First-principles data

compound; space group; case; method; remark; result
hafnium interstitial in amorphous Ru50Zr50; -; inserted into the largest voids, then relaxed, average over sites; r²SCAN; a learned potential made the glass; "net Bader charge on Hf at the saddle point of the lowest-barrier jump 0.99 e; atomic volume of Hf from Bader analysis, saddle point of the easiest hop 16.4 Å^3; local magnetic moment of Hf at the transition state of the lowest-barrier jump 0 Bohr magnetons; shortest interatomic distance to Hf at the saddle point of the minimum-barrier jump 2.54 Å"
HfSiO4; No. 141; (P_Si + V_Hf) complex, defect charge of -3; r²SCAN; -; "Bader charge of one Hf atom 4.5 Å from the defect center 2.72 e; O Bader charge (mean of 2 atoms, 4.5 Å from defect centre) -1.48 e"